Compound & Space group & System & Functional & Remark & Result \\
\hline
zinc-blende AlAs & F-43m & interstitial W & DD-RSH-CAM & a lower state may be missing; spin-orbit coupling matters here, and is left out; less sure for a partly filled d or f shell; this method missed its lab check & transition level above valence band (+2/+1) 0.65 eV; transition level below conduction band (+2/+1) 1.58 eV; transition level above valence band (+1/0) 1.20 eV; transition level below conduction band (+1/0) 1.03 eV \\
zinc-blende AlSb & - & substitutional Ge on the Al site & DD-RSH-CAM & spin-orbit coupling matters here, and is left out; this method missed its lab check & transition level above valence band (+1/0) 1.23 eV; transition level below conduction band (+1/0) 0.56 eV; transition level above valence band (0/-1) 1.54 eV; transition level below conduction band (0/-1) 0.25 eV \\
aqueous conversion of [WO(C2H2O3)(OH)2(H2O)] (distorted octahedral, singlet, ligand bound by 1 alcohol O and 1 carboxyl O) to [WO2(C2H3O3)(OH)] (trigonal bipyramidal, singlet, ligand bound by 1 alcohol O and 1 carboxyl O, protonated at carboxyl O) & - & balanced by liquid water; ligand, in any protonation state: glycolate & r²SCAN-D4/SMD//B3LYP-D4 with no outer waters & not checked against measurements & standard Gibbs energy change at 25 °C 24.1 kJ/mol \\
amorphous oxide of In and Zn in the atomic ratio 1:1 & - & O atom (bonded to 2 In and 2 Zn at 1.94 to 2.18 Å) (the lower in coupling of 2 such), defect-free, quenched sample 2 & r2SCAN & such values missed their lab check; a learned potential made the glass & quadrupole coupling C_Q of ¹⁷O -4.07 MHz; field-gradient asymmetry η 0.71 \\
gas-phase reaction PH3 + HF → PH2F + H2 & - & - & PBE0-D3(BJ) & not checked against measurements; the barrier from the reactants' complex may be much higher & activation enthalpy at 298 K (one step, from separated reactants) 249.8 kJ/mol; activation entropy at 298 K and 1 bar (one step, from separated reactants) -112 J/(mol K) \\
cyclo[CH₂CH₂CH₂CH₂CH₂]* on Co/Si-terminated CoSi(100) & - & - & optB88-vdW//rev-vdW-DF2 & the same calculation in rev-vdW-DF2 missed its lab check & adsorption energy (negative if bound) -0.70 eV; formation energy (against CH4(g) and H2(g)) 2.77 eV \\
fluorinated In₂O₃(111) (bixbyite), 3.4 bridging F per nm², after replacing each of 0.6 O per nm² with 2 F & - & 1.78 nm² cell & r²SCAN+rVV10 & - & shift of the vacuum level from the unmodified surface (against the potential deep in the slab) 0.01 eV \\
an O vacancy with added H near the interface of amorphous SiO2 on amorphous InGaZnO4 (model 2) & - & 1.7 Å into the amorphous SiO2 from interface 1 & r2SCAN & one site in one model; one charge is only metastable; the passivant doesn't stay bonded at the defect; includes a wider rearrangement of the stack; an unsure charge correction; the same calculation in HSE06 missed its lab check & transition level above valence band of amorphous InGaZnO4 (+3/+2) 2.13 eV \\